Simulation summary

When the (10-10) surface of InNb6Te8 in P-6 is calculated with r²SCAN, the hydrogen adsorption energy calculated with the r²SCAN functional is -1.10 eV and the OOH adsorption energy (r2SCAN) is 1.233 eV.
We ran r²SCAN on the (001) surface of primitive tetragonal YRh4B4 and found that its hydrogen adsorption energy calculated with the r²SCAN functional is -0.64 eV, its sulfur adsorption energy calculated with the r²SCAN functional is -2.358 eV and its r2SCAN-calculated ΔΔE_ads(H − S) is 1.71 eV.
We ran r²SCAN on the (110) surface of pyrochlore yttrium ruthenate and found that its hydrogen adsorption energy calculated with the r²SCAN functional is -1.00 eV, its CH3 adsorption energy (r2SCAN) is 0.12 eV and its E_ads(H) − E_ads(CH3) (r²SCAN) is -1.12 eV.
When the (131) surface of Zr2NbC2 in C2/m is calculated with r²SCAN, the hydrogen adsorption energy calculated with the r²SCAN functional is -0.99 eV, the OH adsorption energy (r2SCAN) is -2.413 eV and the E_ads(H) − E_ads(OH) (r²SCAN) is 1.42 eV.